Simulation summary

[DFT (LDA)] Ge₂HfV [#44]: E_form = -0.2 eV per atom
[GW (G0W0 from HSE06)] K2NiF4-type F₄Rb₂Zn [#139]: calculated min. direct gap = 9.849 eV
[AM05] AgCl₂Li [#115]: static ε_r = 6
[DFT-PBEsol] Ag₂P₄Sr₃Zn₂ [#164]: volume per atom = 22 Å³ per atom
[DFT-PBEsol] SiZn [#166] (remark: without LO-TO splitting): highest optical phonon frequency at Γ = 213 1/cm
[optPBE-vdW] ordered Mg₀.₅Zn₀.₅O [#31], +1.6% (001) biaxial strain, out-of-plane dimension fixed: strain energy per atom = 5.104 meV/atom, average in-plane stress (σ_xx + σ_yy)/2 (tensile > 0) = 4.031 GPa
[PET-OMat-S (machine-learned potential)] BaLuP₂Pd₂ [#164]: minimum optical phonon frequency ω_min at the Γ point (imaginary modes negative) = 66.66 1/cm
[optB88-vdW] LaPtGa2Al [Imm2]: calculated band gap E_g = 0.0 eV
[DFT-PBEsol] AlCSc₂Ti [#123]: volume per atom = 16 Å³ per atom
[PET-OMAD-S (machine-learned potential)] half-Heusler LiMgBi [F-43m]: G_H = 20.83 GPa, Young's modulus E in the Hill approximation = 50.95 GPa, C11 = 52.87 GPa, C12 = 19.52 GPa, C44 = 24.18 GPa, Poisson's ratio (Hill) = 0.223
[HISS] Ti2NbC [C2/m]: volume per atom = 14 Å³ per atom
[PBEsol+DMFT] HfMoN₃Zr [#187]: long-time d-shell moment in the paramagnet (maximum over sites) = 0.167 μB, largest instantaneous d-electron local moment = 1.686 μB, ratio of the quasiparticle effective mass to the band mass = 1.075
[PET-OMAD-S (machine-learned potential)] MoRhTaTi [#216]: polycrystalline longitudinal sound velocity = 5.361 km s⁻¹, S-wave velocity of the polycrystalline material = 2.849 km s⁻¹, Debye temperature from elastic constants = 381.4 K
[SG4] AgCuLa₂ [#38]: volume per atom = 26 Å³ per atom
[GW (G0W0 from r²SCAN)] FeLaO₆Sr₂ [#225], at the lattice parameters of Ba₂LaFeO₆: calculated band gap E_g = 2.2 eV
[PET-OMat-S (machine-learned potential)] SSeSn₄Te₂ [#160], (11-20) in-plane biaxial strain of +2.4% (remark: doubtful: the cells may differ in a second way, such as a distortion that only some of them made, so their differences needn't come from the stated change): strain energy per atom = 5.155 meV/atom
[optB86b-vdW] InTeZn₅ [#123]: E_form = 0.1 eV per atom
[DFT-PBEsol] Na₂Pd₃ [#71]: density of states N(E) averaged over approximately E_F ± 0.2 eV = 0.530 states/eV per atom
[DFT-r2SCAN] BIn₃P₃Sb [#156]: ρ_calc = 4.867 g cm⁻³, mean distance to the closest neighbouring atom = 2.443 angstrom, a = 4.051 angstrom, lattice parameter c = 13.68 angstrom, mean bond length between the In site and its 4 nearest neighbours = 2.573 angstrom
[rVV10] Br₂Hg [#156]: minimum optical phonon frequency ω_min at the Γ point (imaginary modes negative) = 13.52 1/cm
[MACE-MPA-0 (machine-learned potential)] BaO₉Si₄ [#5]: minimum optical phonon frequency ω_min at the Γ point (imaginary modes negative) = 39.52 1/cm
[DFT (LDA)] CuSnAs2 [I-42d]: volume per atom = 23 Å³ per atom
[DFT-r2SCAN] CsLuSTe [#160]: volume per atom = 33 Å³ per atom
[SG4] Hg₅Mg₃S₆Se₂ [#156]: volume per atom = 25 Å³ per atom